surface reaction C2H5_ads → CH3_ads + CH2_ads on NiAl(100), Al termination
functional: rev-vdW-DF2
remark: not checked against measurements
ΔE_rxn (species adsorbed separately): -0.59 eV

O atom transfer from adsorbed cyclo[C(CH2CH3)CH(O)CHCHCH] to the Rh(100) surface to leave adsorbed EtCp
functional: RPBE//rev-vdW-DF2
remark: not checked against measurements
ΔE_rxn (species adsorbed separately): -0.84 eV

SiH2I2(ads) → SiH2I(ads) + I(ads) on Si-terminated IrSi(011), axes b < a < c, at an F precoverage of 5.1 nm⁻², periodic surface cell of 1.57 square nanometres
functional: rev-vdW-DF2
remark: not checked against measurements; it may split as it lands; a bond is so stretched that an adsorbate may be little more than its pieces; an adsorbed state may be short-lived
ΔE_rxn (species adsorbed separately): -1.97 eV

reaction Si(CH3)(N(CH3)2)* → N(CH3)2* + SiCH3* on W(110)
functional: RPBE//rev-vdW-DF2
remark: not checked against measurements
ΔE_rxn (species adsorbed separately): -0.55 eV

Si-terminated HfSi(210) (axes b < c < a) step H2* + F* → HF* + H*
functional: RPBE//rev-vdW-DF2
remark: not checked against measurements
ΔE_rxn (species adsorbed separately): 1.32 eV

the reaction Si2H6* + Cl* → SiH3SiH2* + HCl* on Ru(0001) precovered with 5.9 Cl per nm², 1.02 nm² cell
functional: RPBE//rev-vdW-DF2
remark: not checked against measurements; an adsorbate has partly split; it may split as it lands
ΔE_rxn (species adsorbed separately): 0.32 eV

surface reaction Al(C2H5)F2_ads → AlF2_ads + C2H5_ads on Ni2Al3(10-11), Al termination
functional: optB88-vdW//rev-vdW-DF2
remark: this method puts whole depositions too far uphill
ΔE_rxn (species adsorbed separately): 0.30 eV

CHCHCHC* → CCHCHC* + H* on the Mo/Si-terminated (110) surface of tetragonal MoSi2
functional: optB88-vdW//rev-vdW-DF2
remark: not checked against measurements
ΔE_rxn (species adsorbed separately): 0.05 eV